When a neutral vanadium monovacancy (12-fold site) in TiVCSi (space group Pmm2, #25) (pure-element reservoirs, 32-atom supercell) is calculated with PBEsol, the E_form is 2.66 eV.

When a neutral S monovacancy (site 4 of 4) in AgS₂ (space group Cc, #9) (36-atom host supercell, S-rich regime) is calculated with vdW-DF2 (remark: doubtful: it includes the strain energy of another functional's geometry), the E_form is 0.24 eV.

When Al substituting for Mg (site 2 of 3) in Ba2Mg3Si4 (space group C2/m) (16.7% Al) is calculated with r2SCAN+rVV10, the near-Fermi-level density of states (DOS, window half-width ≈ 0.4 eV) is 0.289 states/eV per atom.

When a neutral native O interstitial in FrYO₂ (space group P6₃/mmc, #194) (32-atom simulation cell) is calculated with RS-DDH (remark: doubtful), the calculated maximum gap around the Fermi energy is 2.281 eV.

When FeCoNi3 (space group R3m) is calculated with MEAM (force field), the bulk elastic modulus is 197 GPa.

When C substituting for B in Cr2B (space group I4/mcm) (1 in 8) is calculated with r2SCAN-L, the near-Fermi-level density of states (DOS, window half-width ≈ 0.4 eV) is 0.833 states/eV per atom.

When BaMg₆Ag₄ (space group P6̄m2, #187) is calculated with r²SCAN, the formation energy per atom is -0.17 eV/atom.

We ran PBEsol+SOC on neutral antisite Al on the Ta sublattice in LiTaCoAl (space group F4̄3m, #216) (32-atom simulation cell) (remark: doubtful: the moment doesn't fit the electron count, so bands are partly filled on this k-mesh) and found that its total magnetization of the cell is 0.737 μ_B, its maximum atom-resolved spin moment is 0.079 μ_B and its maximum on-site orbital magnetic moment (absolute value) is 0.007 μ_B.